DFT results

Task: estimate the rev-vdW-DF2 result for Ga2SSb2Se2Te3 [Cm].
Answer: mean density of states in a window of roughly ±0.4 eV centred on EF 0.244 states/eV per atom

Q: What does v2-sregTM give for MnIr3Al2 [P4/mmm]?
A: The mean density of states in a window of roughly ±0.4 eV centred on EF is 0.393 states/eV per atom and the largest single-site spin moment (m_max) is 3.525 Bohr magnetons.

Task: estimate the r2SCAN result for Cu substituting for Mn in MnFe7 [P4/mmm] (1 in 4) (remark: doubtful: the cell isn't fully relaxed).
Answer: mean density of states in a window of roughly ±0.4 eV centred on EF 0.796 states/eV per atom, electron spin polarization in an energy window around EF -54.41 %, net magnetic moment of the simulation cell (spin only) 83.96 Bohr magnetons and largest single-site spin moment (m_max) 3.334 Bohr magnetons

Q: What does WC give for C2CrV2 [Cmc21]?
A: The mean density of states in a window of roughly ±0.4 eV centred on EF is 0.646 states/eV per atom.

Q: What does HSE06 give for Ca2S6Y3 [C2/m] (remark: doubtful)?
A: The mean density of states in a window of roughly ±0.4 eV centred on EF is 0.214 states/eV per atom.

Q: What does vdW-DF-cx give for a substitutional ruthenium impurity at the cobalt site (Ru_Co) (next to 1 Cu, 1 In and 6 Sb) in Co2Cu2In3Sb3 [P3m1] (1 of 6 replaced)?
A: The mean density of states in a window of roughly ±0.4 eV centred on EF is 0.488 states/eV per atom.

Task: estimate the r2SCAN result for a neutral Zr-on-Rh antisite in ZrRhCuSi2 [I-4m2] (25-atom cell).
Answer: mean density of states in a window of roughly ±0.4 eV centred on EF 0.437 states/eV per atom

Task: estimate the r2SCAN result for a substitutional cadmium impurity at the cobalt site (Cd_Co) in Co2Si2Zr [I4/mmm] (dopant: Cd, 10%).
Answer: mean density of states in a window of roughly ±0.4 eV centred on EF 0.563 states/eV per atom

Task: estimate the HSE06 result for Ni7Zn3 [C2/m].
Answer: mean density of states in a window of roughly ±0.4 eV centred on EF 0.301 states/eV per atom, electron spin polarization in an energy window around EF -27.64 % and largest single-site spin moment (m_max) 0.869 Bohr magnetons

Task: estimate the HSE06 result for Ge13Sn [P1].
Answer: mean density of states in a window of roughly ±0.4 eV centred on EF 0.010 states/eV per atom

Q: What does r2SCAN give for Fe substituting for Pd (site 1 of 2) in Pd3Au12In [P4/mmm] (1 in 6)?
A: The mean density of states in a window of roughly ±0.4 eV centred on EF is 0.371 states/eV per atom, the electron spin polarization in an energy window around EF is -19.01 %, the net magnetic moment of the simulation cell (spin only) is 3.276 Bohr magnetons and the largest single-site spin moment (m_max) is 3.376 Bohr magnetons.

Task: estimate the r2SCAN result for a substitutional copper impurity at the nickel site (Cu_Ni) in HfNiP [P-6m2] (1 of 12 replaced).
Answer: mean density of states in a window of roughly ±0.4 eV centred on EF 0.446 states/eV per atom